{"formula": "splitting of adsorbed TaNCl₃ into adsorbed TaNCl₂ and one chlorine adatom on the nitrogen-terminated (101̄1) plane of epsilon-phase TaN", "xc": "RPBE//rev-vdW-DF2", "reaction barrier measured from the adsorbed reactant [eV]": 0.02}
{"formula": "the gas-phase dissociative ionization e⁻ + SbCl4 → SbCl3 + Cl⁺ + 2 e⁻", "xc": "CCSD(T)//ωB97X-D3(BJ)", "remark": "not checked against measurements", "thermochemical threshold at 0 K [eV]": 13.73}
{"formula": "gas-phase dissociative electron attachment e⁻ + CpH → Cp + H⁻", "case": "parent molecule: cyclopentadiene", "xc": "B2GP-PLYP-D3(BJ)//ωB97X-D3(BJ)", "remark": "not checked against measurements", "thermochemical threshold at 0 K [eV]": 2.90}
{"formula": "asymmetric 46.8° grain boundary (1 -12 8)/(14 -3 2) (Σ19) in L12 Al3Sc", "xc": "DFT (r2SCAN)", "interfacial excess volume per unit area [angstrom]": 0.33, "shortest Al-Al contact [angstrom]": 2.53, "shortest Al-Sc contact [angstrom]": 2.64, "shortest Sc-Sc contact [angstrom]": 3.11}
{"formula": "pristine Mo(110)", "case": "bis(diethylamino)silane adsorbed on a full inhibitor layer of (dimethylamino)trimethylsilane (bound by SiMe3(NMe2) → SiC5H14N* + ½ H2; 2.0 per nm²), less one molecule per cell,, 1.54 nm² cell, gas at 10 Pa", "xc": "transition-state theory on r2SCAN+rVV10", "remark": "not checked against measurements; with estimated vibrations", "log₁₀ of the equilibrium fractional surface coverage of the undissociated molecule at 250 °C, reactions excluded": 0.0}
{"formula": "La₃Pd₄Si₄", "sg": "Immm", "case": "r2SCAN structure, axes a < b < c", "xc": "r2SCAN + spin-orbit coupling + Boltzmann transport with a constant mean free path", "remark": "not checked against measurements", "Δρ⊥/ρ0 (orbital, averaged over three axes, Bλ = 100 T·nm) [%]": 2.4, "Δρ⊥/ρ0 (orbital, averaged over three axes, Bλ = 1000 T·nm) [%]": 65, "longitudinal orbital magnetoresistance Δρ/ρ at Bℓ = 100 T nm, averaged over three axes [%]": 0.81, "longitudinal orbital magnetoresistance Δρ/ρ at Bℓ = 1000 T nm, averaged over three axes [%]": 16}
{"formula": "splitting of chemisorbed or physisorbed CHCHCHCHCCHCHCH into CHCHCHCHC* + CHCHCH* on aluminum-terminated θ-CuAl₂(001)", "xc": "harmonic transition-state theory on r2SCAN+rVV10//rev-vdW-DF2", "remark": "the same calculation in rev-vdW-DF2 missed its lab check on barriers; the surface itself rearranges", "log10 of the forward rate constant in s⁻¹ at 200 °C": -2.3, "log10 of the forward rate constant in s⁻¹ at 300 °C": 0.4, "log10 of the forward rate constant in s⁻¹ at 400 °C": 2.2, "log10 kb (s⁻¹ per site, unit coverages) at 300 °C": 1.3}
{"formula": "substitutional N at the O site in low-density amorphous InGaZnO₄ (ρ = 5.24 g/cm³)", "case": "mean over sites", "xc": "DD-PBE0", "remark": "a learned potential made the glass; not checked against measurements, and a related check on crystals missed; a single hole may be bound too weakly", "effective electron–electron correlation energy U [eV]": 0.60}
{"formula": "freestanding (111)-oriented ZrO₂ thin film 3 cation layers thick, cut from the ferroelectric orthorhombic Pca2_1 phase", "case": "polar axis c, with 1 × (OH⁻ added on the positive face and H⁺ added on the negative face) per 46 Å² cell", "xc": "HSE06 on r2SCAN+rVV10 geometries", "remark": "not checked against measurements; sensitive to the arrangement of H; the k-mesh can miss a band edge", "IE (positive polar face) [eV]": 7.24, "E_vac − E_VBM at the negative polar surface [eV]": 6.87, "χ (P⁺ surface) [eV]": 2.03, "electron affinity of the negative polar surface [eV]": 1.66, "calculated band gap (counting any surface states) [eV]": 5.20}
{"formula": "midpoint configuration between AbC AcB and AbC BaC in antiparallel-stacked bilayer HfSe₂", "case": "sites lettered from the bottom, anions in capitals, in an applied vertical field D/ε0, positive upward, atoms held fixed", "xc": "r2SCAN+rVV10", "remark": "not checked against measurements", "relative stacking energy in a 2 V/nm applied field (AbC AcB set to zero) [meV per unit cell]": 13.68}
{"formula": "clean AlN(101̄0) surface", "case": "reaction Ga (adatom) + Al (top layer) → Ga (top layer) + Al (adatom) (an adatom's exchange into the top layer), 1.23 nm² cell", "xc": "transition-state theory on HSE06-D3(BJ)//r2SCAN+rVV10", "remark": "not checked against measurements", "log10 of the rate constant in s⁻¹ at 1100 °C": 3.2, "log10 of the rate constant in s⁻¹ at 1350 °C": 4.7, "log10 of the rate constant in s⁻¹ at 1600 °C": 5.7}
{"formula": "C₂H₅* → C₂H₄* + H* on Ni/Si-terminated NiSi(111)", "xc": "optB88-vdW//rev-vdW-DF2", "remark": "the same calculation in rev-vdW-DF2 missed its lab check", "reaction barrier measured from the adsorbed reactant [eV]": 1.62}